IrO2 (P42/mnm), dissolved Mg, rich limits set by the pure elements or spontaneous vacancies, ignoring other compounds by RPBE on r2SCAN geometries (remark: the same calculation in r2SCAN missed its lab check; this route is in doubt) => equilibrium activation energy Q for diffusion via Ir vacancies in the Ir-rich limit, measured from its lowest-energy site 6.59 eV, Q (V_Ir mechanism, equilibrium, O-rich, from the most stable site) 4.77 eV
IrSi (Pnma), solute Ag atoms, Δμ_i ≤ 0 and vacancy E_f ≥ 0 as the only bounds on the rich limits, no limits from other compounds by r²SCAN (remark: this method missed its lab check; this route is in doubt) => equilibrium activation energy Q for diffusion via Ir vacancies in the Ir-rich limit, measured from its lowest-energy site 5.06 eV, Q (V_Ir mechanism, equilibrium, Si-rich, from the most stable site) 3.59 eV